Ba3ZnNb2O9 (space group P-3m1) by r2SCAN meta-GGA => main component V<sub>zz</sub> of the EFG tensor at Zn -0.43 ×10²¹ V/m², (V<sub>xx</sub> − V<sub>yy</sub>)/V<sub>zz</sub> at the Zn site 0.00, size of the Zn NMR quadrupolar coupling C<sub>Q</sub> 1.26 MHz, highest ν<sub>NQR</sub>(Zn) 0.377 MHz, main component V<sub>zz</sub> of the EFG tensor at Nb 0.89 ×10²¹ V/m², (V<sub>xx</sub> − V<sub>yy</sub>)/V<sub>zz</sub> at the Nb site 0.00
K<sub>3</sub>Ce<sub>2</sub>ThSe<sub>6</sub> (space group C2/m) by r²SCAN+rVV10 => average Bader volume per K atom 21.4 Å^3, average Bader volume per Ce atom 22.3 Å^3, average Bader volume per Th atom 22.8 Å^3, average Bader volume per Se atom 39.6 Å^3